Q: What does vdW-DF2 give for the (11-20) surface of HfZrO (P3m1) (8.1 Å film)?
A: The WF is 3.59 eV.

Task: estimate the DFT (r2SCAN) result for Te substituting for Mg in MgC2 (P42/mnm) (25% Te).
Answer: theoretical ε(lowest unoccupied) − ε(highest occupied) 0.035 eV

Q: What does DFT-PBEsol give for Ca2AuGa (Amm2)?
A: The formation enthalpy is -0.60 eV/atom.

Q: What does DFT (r2SCAN) give for Al9WTi2 (Fmmm)?
A: The formation enthalpy is -0.38 eV/atom.